Simulation summary

According to DFT (r2SCAN), the (001) surface of Zn2WO4 [C2/c] (8.7 Å film) (remark: doubtful: the cells may differ in a second way, such as a distortion that only some of them made, so their differences needn't come from the stated change) has an ionization energy of 5.3 eV. At the DFT (LDA) level, orthorhombic Cd5S2Te3(100) surface [Imm2] (slab thickness = 6.6 Å) shows an ionization energy of 5.7 eV.